{"compound": "Pt2S3Se", "system": "free-standing 2D crystal", "method": "DFT (PBEsol)", "ionization potential (IP) [eV]": 6.08}
{"compound": "HgCdSeTe(11-20) slab", "space_group": "R3m", "system": "t_film = 8.9 Å", "method": "HSEsol", "ionization potential (IP) [eV]": 5.82}
{"compound": "cesium iodate(110) slab", "space_group": "Pmn21", "system": "t_film = 15.0 Å", "method": "r2SCAN+rVV10", "ionization potential (IP) [eV]": 6.00}
{"compound": "Ca2CoTeO6", "space_group": "P21/c", "system": "(010) surface, 5.6 Å film", "method": "DFT (PBEsol)", "remark": "doubtful", "ionization potential (IP) [eV]": 5.22}
{"compound": "GaScN2(10-10) slab", "space_group": "R-3m", "system": "t_film = 3.6 Å", "method": "GAM", "ionization potential (IP) [eV]": 4.22}
{"compound": "Zn2HgS3", "system": "(11-20)-oriented slab, slab thickness of about 8 Å, indexed in the ordered cell, S atoms nearest the surface replaced with Te", "method": "TASK", "ionization potential (IP) [eV]": 5.82}
{"compound": "nickel trifluoride(11-20) slab", "space_group": "R-3", "system": "t_film = 4.8 Å", "method": "MS0", "ionization potential (IP) [eV]": 9.35}
{"compound": "aluminum phosphide(001) slab", "space_group": "P42/mnm", "system": "t_film = 3.9 Å", "method": "r2SCAN meta-GGA", "ionization potential (IP) [eV]": 6.18}
{"compound": "barium titanate(001) slab", "space_group": "P21/m", "system": "t_film = 18.9 Å", "method": "HISS", "ionization potential (IP) [eV]": 6.78}
{"compound": "CsO", "space_group": "Cmce", "system": "(110) surface, 8.0 Å film", "method": "DFT (PBEsol)", "ionization potential (IP) [eV]": 2.00}
{"compound": "SrHN", "space_group": "Cmcm", "system": "(110) surface, 12.0 Å film", "method": "r2SCAN meta-GGA", "ionization potential (IP) [eV]": 2.94}
{"compound": "1T-hafnium disulfide", "space_group": "P-3m1", "system": "free-standing 2D crystal, 1-layer", "method": "MS2", "ionization potential (IP) [eV]": 6.67}